| formula | system | theory | remark | relative change in theoretical tensile strength from the clean GB [%] |
|---|---|---|---|---|
| Σ7 (321)[-111] symmetric tilt boundary in fcc Al doped substitutionally with Ga | coverage of 1 Ga per 0.30 nm² of grain boundary, strained in tension perpendicular to the boundary at 0 K without Poisson contraction, 52-site bicrystal supercell with a smallest lateral dimension of 4.9 Å and boundaries separated by 14 Å | RPBE | not checked against measurements; the boundary with Ga rearranged before its highest stress; too small to tell from the scatter between runs | -9.4 |